Q: What does r2SCAN+rVV10 give for CuCdBe2AlTe5 (P1, #1) (temperature: 300)?
A: The phonon thermal conductivity along the c axis at 300 K from r2SCAN Boltzmann transport calculations is 7.17 W/(m·K).

Task: estimate the r2SCAN+rVV10 result for MnAlSi (I4mm, #107) (temperature: 300, grain: 20).
Answer: phonon thermal conductivity along the c axis at 300 K from r2SCAN Boltzmann transport calculations 33.25 W/(m·K)

Q: What does DFT (r2SCAN) give for Na2CaCrRe2B9P15 (Cm, #8) (temperature: 300)?
A: The phonon thermal conductivity along the c axis at 300 K from r2SCAN Boltzmann transport calculations is 4.55 W/(m·K).

Task: estimate the DFT (r2SCAN) result for BaSnS3 (Pnma, #62) (temperature: 300).
Answer: phonon thermal conductivity along the c axis at 300 K from r2SCAN Boltzmann transport calculations 2.07 W/(m·K)